First-principles data

| compound | symmetry | method | remark | harmonic average of the effective mass of holes over crystal directions [m_e] |
|---|---|---|---|---|
| K$_2$HgBrCl$_3$ | Cm | r²SCAN | doubtful | 1.486 |
| MgPbAsP | I2$_1$2$_1$2$_1$ | AK13 | - | 0.291 |